First-principles data

Formula & Case & Functional & Remark & Result \\
\hline
silicon vacancy close to the Si(001)/Al$_{2}$O$_{3}$ interface & 0.4 Å into the Si from interface 2, the lower (001) face of Si against Al2O3, at a site bonded to 2 O + 2 Si & HSE06 & one site in one model; includes a wider rearrangement of the stack; not converged with the cell's size; this method missed its lab check; includes rebonding & vertical level above valence band of Si (charge -2 to -1) 0.67 eV; relaxation energy after the vertical transition (charge -2 to -1) 0.22 eV; mass-weighted displacement ΔQ between the charge states (-1/-2) 7.7 amu^½ Å \\
silicon vacancy close to the Si(001)/Si$_{2}$N$_{2}$O interface & 0.9 Å into the Si from interface 2, at a site bonded to 1 N + 1 O + 2 Si & HSE06 & one site in one model; one charge is only metastable; includes a wider rearrangement of the stack; the carrier is trapped on other atoms nearby; this method missed its lab check; includes rebonding & vertical level above valence band of Si (charge -2 to -1) 0.95 eV; relaxation energy after the vertical transition (charge -2 to -1) 0.40 eV; mass-weighted displacement ΔQ between the charge states (-1/-2) 8.9 amu^½ Å \\
a Si vacancy near the interface of HfO2/SiO2 on Si(110) & 4.4 Å into the Si from interface 4, the lower (110) face of Si against SiO2, at a site bonded to 4 Si & HSE06 & one site in one model; one charge is only metastable; this method missed its lab check & vertical level above valence band of Si (charge +2 to +1) -0.16 eV; relaxation energy after the vertical transition (charge +2 to +1) 0.21 eV; mass-weighted displacement ΔQ between the charge states (+2/+1) 2.2 amu^½ Å \\